DD-PBE0 on HSE06 geometries run on 3C-SiC in F-43m, Au on Si's site, 3C polytype, charge -1, spin 1, about C3v symmetry (remark: the ground state is unsure) finished: summed spin population Σρ(Au) = 0.42 electrons, summed spin population Σρ(C) = 1.36 electrons, summed spin population Σρ(Si) = 0.22 electrons